Calculated properties

Q: What does HSE06 ΔSCF on r²SCAN+rVV10 geometries give for an O atom (in AlClHO; bonded to H and Al, and to Hf of the surface) of the adsorbed product of the step O-AlMeCl* + H2O → O-AlCl(OH)* + CH4 (earlier: AlMe2Cl monomer binds at O-H and loses Me as CH4) on monoclinic HfO2(-111) hydroxylated to 2.3 bridged and 2.3 terminal OH groups/nm² (adsorption density 0.76 nm⁻²) (remark: its lab check passed, but had no case like this; the product may have lower forms)?
A: The EB(O 1s) (adsorbate-free surface E_vac = 0, calibrated to one experimental line) is 537.60 eV and the O 1s chemical shift referenced to the substrate's own O 1s line is 2.40 eV.

Task: estimate the r²SCAN+rVV10 result for the band of the O-H stretch of weakly hydrogen-bonded OH bonded to Si (the higher in wavenumber of 2 such; 3 modes per cell) at the reacting site before the step O-H* + SiPh(OMe)3 → O-SiPh(OMe)2* + MeOH on α-cristobalite SiO2(101) slab bearing 4.9 single silanols (≡Si-OH) per square nanometer of surface (in-plane cell area of 1.6 nm²) (remark: such values missed their lab check in r2SCAN+rVV10).
Answer: harmonic vibrational frequency (intensity-weighted average) 3772 cm-1 and ω_harm (D in place of H) 2747 cm-1

Q: What does r²SCAN on HSE06 geometries give for a Mg substitutional on Al complexed with a Ge substitutional on Al in α-alumina (space group R-3c) (charge +1, spin 1/2, about C1 symmetry, nucleus: O with 3 Al at 1.85 to 2.22 Å and 1 Mg at 2.01 Å, with the most spin) (remark: HSE06, which gave the structure, may spread the hole too far; in a test radical the isotropic part was over 25% off the all-electron value)?
A: The Fermi contact hyperfine coupling a_iso of ¹⁷O is -66.0 MHz and the ¹⁷O dipolar hyperfine coupling T (A∥ = a_iso + 2T) is -85.5 MHz.